Simulation summary

According to r²SCAN+D3(BJ), a neutral Se-on-Te antisite (site 2 of 5) in Bi3SbSeTe5 (P1) (30-atom cell, from the pure elements) (remark: doubtful: it includes the strain energy of another functional's geometry) has a formation enthalpy of -0.3 eV.
At the DFT (PBEsol) level, a neutral zinc vacancy (VZn) (site 1 of 2) in Mg₂CdZn₂O₅ (R3m) (30-atom supercell, elemental reference states) shows a formation enthalpy of 5.8 eV.